tetragonal AgNiHf [I4mm, no. 107] by vdW-DF-C09 -> formation energy per atom -0.25 eV/atom
orthorhombic ScCuSe2 [Pmm2, no. 25], under 0.5 GPa by r2SCAN+D3(BJ) -> mean atomic volume 22.8 Å³/atom
tetragonal In3AlBa [I4mm, no. 107] by PET-OMAD-S (machine-learned potential) -> lowest optical phonon frequency at Γ (imaginary shown as negative) 29.73 cm-1
tetragonal AlNbHf2 [P4/mmm, no. 123] by rev-vdW-DF2 (remark: without LO-TO splitting) -> highest Γ-point phonon frequency 294 cm-1
hexagonal ScYLa2O6 [P-6m2, no. 187] by r2SCAN meta-GGA -> electron effective mass m* 0.56 m₀
orthorhombic Sc4AsP2Te [Cmmm, no. 65] by HSE06 hybrid DFT -> formation energy per atom -1.57 eV/atom
Mg2Cd4TeSSe4 [C2/m], -1.5% biaxial strain in the (001) plane by DFT (PBEsol) (remark: without LO-TO splitting) -> highest Γ-point phonon frequency 246 cm-1
monoclinic ordered Mg2Ta0.5Nb0.5N3 [Cm, no. 8] by DFT (PBEsol) -> lowest optical phonon frequency at Γ (imaginary shown as negative) 151.6 cm-1, one-third of the trace of the high-frequency dielectric tensor 5.531, n_∞ (orientational average) 2.352
orthorhombic CoLaSi2 [Cmcm, no. 63] by r2SCAN meta-GGA -> density 5.844 g cm⁻³, average nearest-neighbour interatomic distance 2.526 Å, unit cell dimension a 4.192 Å, b 16.95 Å, c-axis lattice parameter 4.062 Å, mean Co-site bond distance (CN = 4) 2.304 Å
NbCo4Al [F-43m], -0.75% uniaxial strain along [001] by DFT (PBEsol) -> mean atomic volume 11.7 Å³/atom
monoclinic AlInTe3 [Cc, no. 9] by r2SCAN+SOC -> harmonic average of the effective mass of holes over crystal directions 0.337 m₀
trigonal PbInScCl6 [P312, no. 149] by r2SCAN meta-GGA -> computed band-gap energy 3.17 eV
HfAgZn2 [F-43m] by TM -> electronic DOS in a window of about ±0.2 eV centered on the Fermi energy 0.342 states/eV per atom, average Fermi velocity 6.987 10⁵ m/s
orthorhombic NbCrC2 [Pmm2, no. 25] by DFT (PBEsol) -> bulk modulus B 308 GPa
hexagonal GaBNAs [P-6m2, no. 187] by r2SCAN+D3(BJ) -> computed band-gap energy 0.31 eV
hexagonal CdNaAs [P-6m2, no. 187] by SCAN -> formation energy per atom -0.35 eV/atom